Benchmark for Pt6Si5 (P21/m)

Density: calculated: r²SCAN 12.94 g/cm³; r²SCAN+rVV10 13.05 g/cm³ | expt.: 13.373 g/cm³ (X-ray)